Calculated properties

| Compound | Symmetry | Theory | DOS at the Fermi level [per eV per atom] |
|---|---|---|---|
| Mn$_{2}$TiSe$_{6}$ | C2/m | r2SCAN+rVV10 | 0.096 |